1. AgNb4 (I4/m), on the lattice of Mo4Ag: r2SCAN bulk modulus B 253 GPa
2. Fe2PtAl3 (P4/mmm): PBEsol bulk modulus B 197 GPa
3. Ag2Rh4HfSi (P4/mmm): PBEsol bulk modulus B 212 GPa
4. ZnCd2HgS4 (I-42m): PET-OMat-S (machine-learned potential) bulk modulus B 56 GPa
5. Sc2Ca6O (Fm-3m): HISS bulk modulus B 30 GPa
6. MnSn2 (P4/mmm): r2SCAN (remark: not the ground state; doubtful) bulk modulus B 51 GPa
7. GaCuMgTe3 (Cm): PET-OMat-S+D3(BJ) (machine-learned potential) bulk modulus B 48 GPa
8. ZnPb3SSe3 (Cm), on the lattice of Pb3CdSSe3: r2SCAN bulk modulus B 20 GPa
9. PdCo3 (Pmmn): EAM (force field) bulk modulus B 179 GPa
10. MgBi2O6 (C2/m): MACE-MPA-0 (machine-learned potential) bulk modulus B 90 GPa
11. Al2FeTa6 (P-62m): MACE-MPA-0 (machine-learned potential) bulk modulus B 180 GPa
12. fluorite-type MgF2 (Fm-3m): GAM bulk modulus B 105 GPa; vs experiment: MgF2 (P42/mnm): bulk modulus = 99.1 GPa
13. Zn3Hg2MgTe6 (Pmm2): PBEsol bulk modulus B 45 GPa
14. Ti4CrN5 (R-3m): PET-OMat-S (machine-learned potential) bulk modulus B 256 GPa
15. Ba6ZrO8 (Fm-3m): HSE06 bulk modulus B 80 GPa
16. SrRuAl2 (Cmcm): PBEsol bulk modulus B 56 GPa